When Mn3NiF8 (P2/m) is calculated with DFT-PBEsol, the a-axis length is 4.791 Å, the lattice parameter b is 3.208 Å, the lattice parameter c is 9.590 Å, the density ρ is 4.230 g/cc, the average nearest-neighbor distance is 2.048 Å and the lattice parameter β (conventional cell) is 90.19 °.